Simulation summary

formula & case & method & remark & reaction energy for uptake of the ligand [eV] \\
\hline
clean NiO(100) & reaction Ni(OCH3)* + CH3OH(g) → Ni(OCH3)2* + H* (on O) at a top Ni atom (originally bonded to 5 O), 1.38 nm² surface cell & ωB97M-V//r²SCAN+rVV10 & not checked against measurements; another spin state is close in energy & -1.11 \\
α-cristobalite SiO2(101) with 4.9 F per nm² & reaction Si* + F* + iPrOH(g) → Si(OiPr)* + HF(g) at a top Si atom (originally bonded to 3 O and 1 F), 1.63 nm² cell & HSE06-D3(BJ)//r²SCAN+rVV10 & not checked against measurements & 0.11 \\
AlOF in the amorphous phase & reaction Al* + CO(g) → Al(CO)* at a top Al atom (originally bonded to 4 F and 2 O), reconstructed surface, 1.39 nm² cell & HSE06-D3(BJ)//r²SCAN+rVV10 & not checked against measurements; a state may be metastable; one site of one small amorphous model & 0.04 \\
HfF₄ in the amorphous phase & reaction HfBr2* + F* + SiBr4(g) → HfBr3* + SiFBr3(g) at a top Hf atom (originally bonded to 6 F), 1.39 nm² surface cell & r²SCAN+rVV10 & not checked against measurements; a state may be metastable; one site of one small amorphous model & -0.09 \\